Q: What does HSE06 on r2SCAN geometries give for an O atom (bonded to 2 Ga and 1 Zn; 3.41 Å from the defect) at an O vacancy holding one H (charge +1; as H on metal; the missing O was bonded to 2 Ga and 2 Zn; nearest metals Zn at 1.6 Å, Zn at 1.9 Å, Ga at 3.1 Å, Zn at 3.1 Å and Ga at 3.2 Å) in amorphous ternary oxide containing gallium and zinc in a mole ratio of 1 to 1 (remark: such values missed their lab check; a learned potential made the glass; includes a lasting rearrangement of the glass)?
A: The C_Q (e²qQ/h) of ¹⁷O is 5.33 MHz.

Task: estimate the rev-vdW-DF2 result for the band of the scissor of SiH2 bonded to Ge and Si (mixed with the antisymmetric deformation of SiH3 bonded to Si; one mode per cell) at the reacting site after the step Si2H6(g) → Si2H5* + H* (at neighbouring atoms of two dimers in one row (bare Ge and bare Ge)) on clean Ge(001)-(2×1) surface (2.6 nm² per periodic cell) (remark: the product may have lower forms).
Answer: harmonic normal-mode frequency 877 cm-1